Calculated properties

compound  space group  case  theory  remark  isotropic ¹⁷⁷Hf hyperfine coupling a [MHz]  axial ¹⁷⁷Hf hyperfine coupling b (A∥ = a + 2b) [MHz]
HfO₂  Pca2₁  Al atom occupying a Hf lattice site adjacent to an O-site vacancy (AlHf–VO), charge 0, spin 1/2, on the O site with 4 Hf at a mean 2.18 Å, about C1 symmetry, nucleus: Hf with 6 O at 2.03 to 2.21 Å, with the most spin  HSE  hardly checked against measurements for such a metal; the electron may be partly the host's own; the orbital term is left out, and may be large; the isotropic part lacks core polarization  148  11.2
HfZrO₄  Pc  La atom occupying a Zr lattice site adjacent to an Y atom occupying a Zr lattice site (LaZr–YZr), polar orthorhombic phase, Hf and Zr in alternate (001) planes, charge -1, spin 1/2, about C1 symmetry, nucleus: Hf with 7 O at 2.03 to 2.26 Å, 2.06 Å from the atom with the most spin  PBEsol on HSE06 geometries  this charge is never the stable one; the isotropic part lacks core polarization  -18.1  -0.60